Calculated properties

Within r²SCAN molecular dynamics, the recoil ejection of Cl from the surface of Si(111) with singly terminated top-layer atoms (2.6 per nm² carrying Cl instead of H, any others keeping H) (outermost Cl atom with 1 Cl-Si bond to the surface, 4.929 eV recoil along the outward surface normal, 1.15 nm² cell, 0 K, single trajectory) is found to have a kinetic energy of Cl along the surface normal at t = 10.27 fs of 3.96 eV, a kinetic energy of Cl along the surface normal at t = 22.81 fs of 2.63 eV, a kinetic energy of Cl along the surface normal at t = 38.21 fs of 1.59 eV, a kinetic energy of Cl along the surface normal at t = 55.81 fs of 0.97 eV and a kinetic energy of Cl along the surface normal at t = 80.01 fs of 0.67 eV.